formula & symmetry & case & method & remark & result \\
\hline
intermetallic ErCu₂In & Fm3̄m & (1 0 0) facet & r²SCAN & - & E_surf 1.4 J/m² \\
rh-In₂O₃ & - & - & r²SCAN & - & maximum directional lattice thermal conductivity at 300 K from the Boltzmann transport equation with r2SCAN 16.08 W/(m·K); lattice thermal conductivity enhancement on isotopic purification at 300 K (r2SCAN) 0.09 % \\
tetragonal WNiSr₂O₆ & - & - & HSE06 & with a line 94% as strong at 315 cm⁻¹ & strongest IR-active phonon frequency from the HSE06 hybrid functional 620 cm^-1 \\
Mg₃TcN₄ (magnesium technetium nitride) & P2/c & - & r²SCAN & - & heat of formation -0.7 eV per atom \\
ScVO (scandium vanadium oxide) & P4/nmm & - & r²SCAN & - & total magnetic moment per atom 0.0 μB per atom \\
BaGe2O5 & Cmce & - & r2SCAN, without spin-orbit coupling, over all directions & - & average electron effective mass 0.33 mₑ \\
Ba4GaSn3 & Pmm2 & - & r2SCAN+rVV10 & - & G 18 GPa; Young's modulus of elasticity 46 GPa \\
LaHI₂ & P6₃/mmc & - & HSE06+D3 & - & heat of formation -1.5 eV per atom \\
AlTe (aluminum telluride) & R3̄m & - & HSE06+D3 & - & theoretical smallest direct gap 2.35 eV; D_calc 4.35 g/cm3; decomposition energy ΔEd (compound minus competing phases) 19 meV/atom \\
MgZn2-type Tc₂Sc & - & - & r²SCAN & - & total magnetic moment per atom 0.0 μB per atom \\
AgCd₂InSe₄ (silver cadmium indium selenide) & I4̄2m & (1 0 1) facet & r2SCAN+rVV10 & - & E_surf 0.5 J/m² \\
HgAg₂SiTe₃S & Cm & (1 1 0) facet & r2SCAN+rVV10 & - & E_surf 0.4 J/m² \\
In₆TeO₁₂ & R3̄ & - & Boltzmann equation in r2SCAN & - & relative coherence contribution to the lattice thermal conductivity at 300 K (BTE, r2SCAN) 10.00 %; lattice thermal conductivity anisotropy ratio κ_max/κ_min at 300 K (BTE, r2SCAN) 1.31; smallest eigenvalue of the κL tensor at 300 K (r2SCAN-BTE) 4.74 W/(m·K); ⟨Γ/ω⟩ (phonon BTE, r2SCAN, 300 K) 2.40 %; isotropic average of the lattice thermal conductivity tensor at 300 K (Boltzmann transport, r2SCAN meta-GGA) 5.23 W/(m·K); average lattice thermal conductivity at 300 K for a grain size of 20 nm (r2SCAN) 2.05 W/(m·K) \\
Al₂CS & P3̄m1 & temperature: 900, bands: hse06, carriers: holes, doping: 19 & phonons at Γ and the response to a field (r2SCAN+rVV10) & - & static permittivity entered in the AMSET transport calculation 8.2; effective polar optical phonon energy ħω_po 78 meV \\
BaZnBO₃F & P6̄ & carriers: both & HSE06 & - & smallest HSE06 direct gap between the first and second conduction bands near the band edge 2.44 eV; minimum vertical separation between the two lowest conduction bands near the CBM (HSE06, up to 5 eV) 2.44 eV; mh* in the lightest direction (HSE06) 1.84 mₑ; maximum effective mass of holes over all directions with the HSE06 hybrid functional 7.66 mₑ; density of states effective mass of holes calculated with the HSE06 hybrid functional 3.29 mₑ; assured DOS mass md* for holes from HSE06 3.29 mₑ \\
MgZn4S5 & P3m1 & - & HSE06 & - & κph(300 K) along a from HSE06 Boltzmann transport calculations 22.50 W/(m·K); HSE06 phonon thermal conductivity in the b direction at 300 K from Boltzmann transport theory 22.50 W/(m·K); lattice part of the thermal conductivity parallel to c at 300 K (Boltzmann transport theory, HSE06 hybrid DFT) 12.33 W/(m·K); thermal-conductivity-weighted median phonon mean free path at 300 K from HSE06 BTE calculations 246.3 nm; isotopically pure mean κL at 300 K (HSE06, BTE) 20.00 W/(m·K); proportion of heat-carrying phonon scattering due to 4-phonon interactions at 300 K (Peierls-Boltzmann equation, HSE06 hybrid functional) 11.2 % \\